Computed values

Within a learned potential (on structures that it relaxed and DFT didn't), La$_3$Y$_2$Al$_3$O$_{12}$ (Ia$\bar{3}$d) (ion: O, by: vacancy, directions: 1) is found to have an O vacancy migration barrier along the lowest-energy path (machine-learning potential) of 1.24 eV.

Within a learned potential (on structures that it relaxed and DFT didn't), GaCrO$_3$ (R$\bar{3}$) (ion: O, by: vacancy, directions: 1) is found to have an O vacancy migration barrier along the lowest-energy path (machine-learning potential) of 1.37 eV.

La$_2$Pt$_2$O$_7$ (Fd$\bar{3}$m) (ion: O, by: vacancy, directions: 1) was studied in a learned potential (on structures that it relaxed and DFT didn't), where its O vacancy migration barrier along the lowest-energy path (machine-learning potential) equals 1.49 eV.

Zn$_2$ScTi$_2$TaO$_{10}$ (Pbcm) (ion: O, by: vacancy, directions: 1) was studied in a learned potential (on structures that it relaxed and DFT didn't), where its O vacancy migration barrier along the lowest-energy path (machine-learning potential) equals 0.14 eV.

Within a learned potential (on structures that it relaxed and DFT didn't), Li$_2$SiO$_3$ (Cmc2$_1$) (ion: O, by: vacancy, directions: 1) is found to have an O vacancy migration barrier along the lowest-energy path (machine-learning potential) of 1.97 eV.

ZrSnO4 (Cmmm) (ion: O, by: vacancy, directions: 1) was studied in a learned potential (on structures that it relaxed and DFT didn't), where its O vacancy migration barrier along the lowest-energy path (machine-learning potential) equals 1.42 eV.